[DD-r2SCANH with spin-orbit coupling] elpasolite LaNaCs₂Br₆ (space group #225): minimum direct energy gap less the fundamental gap with the dielectric-dependent hybrid DD-r²SCANH = 0.00 eV
[DD-r2SCANH with spin-orbit coupling] Cs2Mg(TeO3)2 (space group C2): minimum direct energy gap less the fundamental gap with the dielectric-dependent hybrid DD-r²SCANH = 0.08 eV
[DD-r2SCANH with spin-orbit coupling] KAsSeS (space group #8): minimum direct energy gap less the fundamental gap with the dielectric-dependent hybrid DD-r²SCANH = 0.20 eV
[DD-r2SCANH with spin-orbit coupling] W₂LuNaO₈ (space group #164): minimum direct energy gap less the fundamental gap with the dielectric-dependent hybrid DD-r²SCANH = 0.02 eV